{"compound": "CsPdSe", "space_group": "C2/m", "method": "r²SCAN+rVV10", "average volume of cesium atoms by Bader partitioning [Å³]": 37.9, "average volume of palladium atoms by Bader partitioning [Å³]": 22.4, "average volume of selenium atoms by Bader partitioning [Å³]": 33.3}